DFT results

Crystal & Case & Theory & Remark & Fermi level position above the In0.5Ga0.5As VBM where the stable charge state changes between +3 and +1 [eV] & Fermi level position above the In0.5Ga0.5As VBM where the stable charge state changes between +2 and +1 [eV] & Fermi level position above the In0.5Ga0.5As VBM where the stable charge state changes between -1 and -2 [eV] \\
\hline
near-interface V_Ga at the Al2O3/In0.5Ga0.5As(001) interface, As-terminated & in In0.5Ga0.5As, 2.4 Å off interface 2, lower face (001) of In0.5Ga0.5As terminated by As against Al2O3, bonded to 4 As & TASK & one site in one model; one charge is only metastable; the defect moves or rebonds away from this site; not converged with the cell's size; the same calculation in HSE06 missed its lab check & -0.45 & -1.39 & 1.19 \\